Sc$_2$FeGa$_8$ (space group No. 123) by r2SCAN -> energy of the cheapest swap of two unlike atoms 1.62 eV
NaGa$_2$PSe$_2$ (space group No. 119) by r2SCAN+rVV10 -> energy of the cheapest swap of two unlike atoms 2.51 eV
BeSnSb$_2$ (space group No. 122) by r2SCAN+rVV10 -> energy of the cheapest swap of two unlike atoms 0.77 eV
Tl$_5$Ag$_4$Te$_4$ (space group No. 87) by r2SCAN -> energy of the cheapest swap of two unlike atoms 0.74 eV
Hf$_2$Mo$_3$Si$_4$ (space group No. 92), elements: metals by r2SCAN -> energy of the cheapest swap of two unlike atoms 1.49 eV
Sr3MgZn7 (space group Cmcm) by r2SCAN -> energy of the cheapest swap of two unlike atoms 0.79 eV
MnFe$_{14}$Co (space group No. 160), elements: metals by r2SCAN -> energy of the cheapest swap of two unlike atoms -0.25 eV
Pt$_2$Ga (space group No. 51) by r2SCAN -> energy of the cheapest swap of two unlike atoms 0.81 eV
HfCoGe (space group No. 62) by r2SCAN -> energy of the cheapest swap of two unlike atoms 2.65 eV
MnRhAl$_2$ (space group No. 139), elements: metals by r2SCAN -> energy of the cheapest swap of two unlike atoms 0.00 eV
chalcopyrite MgSiP2 (space group I-42d) by HSE06 -> energy of the cheapest swap of two unlike atoms 2.16 eV
FeCo$_4$Al (space group No. 12) by r2SCAN -> energy of the cheapest swap of two unlike atoms -0.05 eV
Fe3Al (space group P63/mmc) by r2SCAN -> energy of the cheapest swap of two unlike atoms 1.02 eV
UMn$_2$Si$_2$ (space group No. 139) by r2SCAN -> energy of the cheapest swap of two unlike atoms 2.43 eV
Ni$_2$MnTe$_3$ (space group No. 11) by r2SCAN -> energy of the cheapest swap of two unlike atoms 0.46 eV
KNdO2 (space group R-3m) by r2SCAN -> energy of the cheapest swap of two unlike atoms 2.04 eV
tau-boride Co$_{21}$Al$_2$B$_6$ by r2SCAN -> energy of the cheapest swap of two unlike atoms -0.03 eV
Gd$_3$Pd$_4$Si$_4$ (space group No. 71) by r2SCAN+rVV10 -> energy of the cheapest swap of two unlike atoms 0.71 eV
Ag$_2$HgSiSeS$_3$ (space group No. 8) by r2SCAN -> energy of the cheapest swap of two unlike atoms 0.12 eV
Y$_5$Sn$_4$ (space group No. 64) by r2SCAN (remark: another defect is cheaper) -> energy of the cheapest swap of two unlike atoms 4.39 eV
Cu$_2$ZnSiSeS$_3$ (space group No. 1), elements: metals by r2SCAN -> energy of the cheapest swap of two unlike atoms 0.26 eV
Ag$_2$HgSiSe$_3$S (space group No. 31), elements: metals by r2SCAN+rVV10 -> energy of the cheapest swap of two unlike atoms 0.13 eV
Rb$_2$Te$_3$ (space group No. 62) by r2SCAN+rVV10 -> energy of the cheapest swap of two unlike atoms 1.46 eV
full-Heusler Co$_2$ZrSi by r2SCAN -> energy of the cheapest swap of two unlike atoms 3.01 eV
Sc$_3$SbS (space group No. 15) by r2SCAN -> energy of the cheapest swap of two unlike atoms 1.90 eV
SbAsTe$_3$ (space group No. 12) by r2SCAN+rVV10 -> energy of the cheapest swap of two unlike atoms 0.11 eV
Fe5Ni6Ge (space group Immm) by r2SCAN -> energy of the cheapest swap of two unlike atoms 0.05 eV
FeSiB (space group No. 12) by r2SCAN -> energy of the cheapest swap of two unlike atoms 1.69 eV
Cu$_2$HgSiSe$_3$S (space group No. 8) by r2SCAN -> energy of the cheapest swap of two unlike atoms 0.35 eV
MnIr$_3$ (space group No. 139) by r2SCAN -> energy of the cheapest swap of two unlike atoms 0.47 eV
inverse perovskite Ca$_3$SnN by r2SCAN (remark: another defect is cheaper) -> energy of the cheapest swap of two unlike atoms 3.40 eV
Na23Ba6Ag (space group Fm-3m) by r2SCAN -> energy of the cheapest swap of two unlike atoms 0.65 eV